Simulation summary

formula & symmetry & system & method & calculated min. direct gap [eV] \\
\hline
BaCaZnBi$_2$ & #36 & (001) biaxial strain, ε$_∥$ = +1.5%, ε$_⊥$ = 0 & HSE12 & 0.574 \\